Calculated properties

Formula	Symmetry	Method	Real relative permittivity (n² − k²) at 633 nm	Optical dielectric constant (imaginary part, 633 nm)
SnLa4AsS2	P2/m, monoclinic	r2SCAN+rVV10	5.3	7.5